{"formula": "antimony selenobromide (SbSeBr)", "sg": "P3m1, no. 156", "xc": "HSE06+D3", "bulk modulus [GPa]": 20}
{"formula": "AlFeMn", "sg": "P4/nmm, no. 129", "xc": "MACE-MPA-0 (machine-learned potential)", "bulk modulus [GPa]": 120}
{"formula": "Ag2FeLa5", "sg": "Pbam, no. 55", "xc": "GGA-PBEsol", "bulk modulus [GPa]": 44}
{"formula": "Mo3Ge2Si4", "sg": "I4/mmm, no. 139", "xc": "SG4", "bulk modulus [GPa]": 210}
{"formula": "TaTi2Si5Ge", "sg": "P1, no. 1", "xc": "GGA-PBEsol", "bulk modulus [GPa]": 164}
{"formula": "GaZnNb", "sg": "P4/nmm, no. 129", "xc": "GGA-PBEsol", "bulk modulus [GPa]": 150}
{"formula": "ordered RhIn0.2Al0.8", "sg": "P4/mmm, no. 123", "xc": "GGA-PBEsol", "bulk modulus [GPa]": 201}
{"formula": "GaIn4Zn4Ge3", "sg": "P1, no. 1", "xc": "SevenNet-l3i5 (machine-learned potential)", "remark": "doubtful: it relaxed to a cell whose proportions differ from the given one's by over 8%", "bulk modulus [GPa]": 46}
{"formula": "ZnCdMg2Se4", "sg": "Cm, no. 8", "xc": "GGA-PBEsol", "bulk modulus [GPa]": 52}
{"formula": "Sn4AuNi", "sg": "P4/mmm, no. 123", "xc": "MACE-MPA-0 (machine-learned potential)", "bulk modulus [GPa]": 75}
{"formula": "Pt3Ti2", "sg": "Cmcm, no. 63", "xc": "GGA-PBEsol", "bulk modulus [GPa]": 212}
{"formula": "Hf6N5", "sg": "C2/m, no. 12", "xc": "PET-MAD-S 1.6 (machine-learned potential)", "bulk modulus [GPa]": 220}
{"formula": "A15 V3Si", "sg": "Pm-3n", "lab value": "bulk modulus 176.37 GPa (298 K, adiabatic)", "xc": "PET-OMat-S (machine-learned potential)", "remark": "doubtful: the cell is unstable against strain in DFT", "bulk modulus [GPa]": 173}
{"formula": "NiPd2Sc3", "sg": "P-3m1, no. 164", "xc": "SevenNet-0 (machine-learned potential)", "bulk modulus [GPa]": 115}
{"formula": "Mg3Y3CuGe2", "sg": "P-62m", "xc": "PET-MAD-S 1.6 (machine-learned potential)", "bulk modulus [GPa]": 65}
{"formula": "Ni8Co2MnFe", "sg": "P-31m, no. 162", "xc": "MACE-MPA-0 (machine-learned potential)", "bulk modulus [GPa]": 181}
{"formula": "MoTi3C3", "sg": "Cmcm, no. 63", "xc": "GGA-PBEsol", "bulk modulus [GPa]": 249}
{"formula": "GaCdAgTe3", "sg": "Cm, no. 8", "xc": "MACE-MPA-0+D3(BJ) (machine-learned potential)", "bulk modulus [GPa]": 42}
{"formula": "InMo3Cr2V6", "sg": "Immm, no. 71", "xc": "GGA-PBEsol", "bulk modulus [GPa]": 217}
{"formula": "Au2AgNi9C3", "sg": "P-3m1, no. 164", "xc": "SevenNet-0 (machine-learned potential)", "bulk modulus [GPa]": 185}
{"formula": "K2IrO4", "sg": "C2/m", "xc": "SevenNet-0 (machine-learned potential)", "bulk modulus [GPa]": 47}
{"formula": "Na2LiNb3Rh3In3", "sg": "Imm2", "xc": "HSE", "bulk modulus [GPa]": 140}
{"formula": "W2Nb2Ti3N7", "sg": "P3m1, no. 156", "xc": "MACE-MPA-0 (machine-learned potential)", "bulk modulus [GPa]": 355}
{"formula": "Y9Al3SO2", "sg": "P-3m1", "xc": "GGA-PBEsol", "bulk modulus [GPa]": 84}